First-principles data

Within HSE06 (partly with r2SCAN force constants) + T-matrix and Boltzmann transport, Sb replacing Zn in rhombohedral IGZO (ZnInGaO4) (R3m, rhombohedral) (ordered model, charge +1, no free-carrier scattering, 1e20 defects/cm³, averaged over directions) (remark: the same calculation in r2SCAN missed its lab check on dopants that give free carriers; the defect's scattering is probably a little low; the real, disordered material conducts heat much less well; probably a little high, from the phonon mesh) is found to have a decrease in the lattice contribution to the thermal conductivity at 300 K of 50 % and an added lattice thermal resistivity Δ(1/κ_L) at 300 K of 39 m K/kW.

Within DFT (PBEsol), H migration by the interstitial mechanism in wurtzite BeO (P63mc) (path: the lowest for long-range travel within one plane, charge -1) (remark: not checked against measurements) is found to have a lowest principal component of the activation elastic dipole tensor, transition state minus the orientation average of the ground state (positive if the crystal expands) of -0.1 eV, a ΔP_2 (ΔP_1 ≤ ΔP_2 ≤ ΔP_3), principal values of the saddle-point elastic dipole minus the orientation-averaged ground-state dipole, positive = expansive of 2.2 eV and a largest eigenvalue of ΔP_ij = P_ij(saddle) − ⟨P_ij(ground state)⟩ averaged over orientations (positive for lattice expansion) of 12.5 eV.

Within ωB97M-V//ωB97X-D3(BJ), Cl-atom loss on electron ionization of gaseous AuCl(CO) (products: Au(CO)⁺ + Cl + 2 e⁻) (remark: not checked against measurements) is found to have a 0 K thermochemical threshold energy of 12.00 eV.

An O atom (bonded to 4 In; 3.12 Å from the defect) at an O vacancy holding two H (charge 0; as two H on metals; the missing O was bonded to 3 In; nearest metals In at 2.0 Å, In at 2.2 Å, In at 2.5 Å, Zn at 2.6 Å and In at 3.6 Å) in a-In–Ga–Zn–O with cation ratio In:Ga:Zn = 3:1:1 was studied in r2SCAN meta-GGA (remark: not checked against measurements; a learned potential made the glass; with the core hole its sign may differ), where its O 1s BE shift (initial state only) vs. mean O BE of the defect-free film equals 0.13 eV and its O 1s binding energy shift without final-state effects, relative to the same atom in the absence of the defect equals -0.11 eV.